Computed values

Calculations on the gas-phase dissociative electron attachment e⁻ + SiHMe2Cl → SiHMe2 + Cl⁻ with r²SCAN-D4//ωB97X-D3(BJ) (remark: not checked against measurements) yield a thermochemical threshold Eth(0 K) of 1.26 eV.
Calculations on the gas-phase dissociative ionization e⁻ + AlMe2(OSiH3) → AlMe2⁺ + SiH3O + 2 e⁻ with ωB97M-V//ωB97X-D3(BJ) (remark: not checked against measurements) yield a thermochemical threshold Eth(0 K) of 11.94 eV.
With PBE0-D3(BJ)//ωB97X-D3(BJ), we obtain for the gas-phase dissociative electron attachment e⁻ + Hdmpd → (CH3)2CCHCCH2⁻ + CH3 (parent molecule: 2,4-dimethyl-1,3-pentadiene) (remark: not checked against measurements) a thermochemical threshold Eth(0 K) of 3.13 eV.
With CCSD(T)//ωB97X-D3(BJ), we obtain for the gas-phase dissociative ionization e⁻ + RhF(CO)2 → Rh(CO)2 + F⁺ + 2 e⁻ (remark: not checked against measurements) a thermochemical threshold Eth(0 K) of 21.81 eV.
Calculations on the gas-phase dissociative electron attachment e⁻ + Ge(OH)(OiPr) → Ge(OH) + OiPr⁻ with ωB97M-V//ωB97X-D3(BJ) (remark: not checked against measurements) yield a thermochemical threshold Eth(0 K) of 2.30 eV.
Calculations on the gas-phase dissociative ionization e⁻ + SiH2F(NsBu2) → SiH2(NsBu2)⁺ + F + 2 e⁻ with PBE0-D3(BJ)//ωB97X-D3(BJ) (remark: not checked against measurements) yield a thermochemical threshold Eth(0 K) of 12.39 eV.
With r²SCAN-D4//ωB97X-D3(BJ), we obtain for the gas-phase ion-pair formation e⁻ + SiMeF2 → SiMeF⁺ + F⁻ + e⁻ (remark: not checked against measurements) a thermochemical threshold Eth(0 K) of 10.71 eV.
With ωB97M-V//ωB97X-D3(BJ), we obtain for the gas-phase dissociative electron attachment e⁻ + SeO2F → SeO2⁻ + F (remark: not checked against measurements) a thermochemical threshold Eth(0 K) of -0.14 eV.
With PBE0-D3(BJ)//ωB97X-D3(BJ), we obtain for the gas-phase ion-pair formation e⁻ + nPr → C2H5⁺ + CH2⁻ + e⁻ (parent molecule: propyl radical) (remark: not checked against measurements) a thermochemical threshold Eth(0 K) of 11.77 eV.
Calculations on the gas-phase ion-pair formation e⁻ + pyridazine → C4H3N2⁺ (SMILES [c]1ccnnc1) + H⁻ + e⁻ with CCSD(T)//ωB97X-D3(BJ) (remark: not checked against measurements) yield a thermochemical threshold Eth(0 K) of 12.46 eV.
Calculations on O⁺ fragment ion production via e⁻ + ZrOBr → ZrBr + O⁺ + 2e⁻ in the gas phase with CCSD(T)//ωB97X-D3(BJ) (remark: not checked against measurements; a large triples correction; a ground state's spin is unsure) yield a thermochemical threshold Eth(0 K) of 21.58 eV.
Calculations on the gas-phase dissociative ionization e⁻ + SnMeBr3 → SnBr3 + CH3⁺ + 2 e⁻ with B2GP-PLYP-D3(BJ)//ωB97X-D3(BJ) (remark: not checked against measurements) yield a thermochemical threshold Eth(0 K) of 12.48 eV.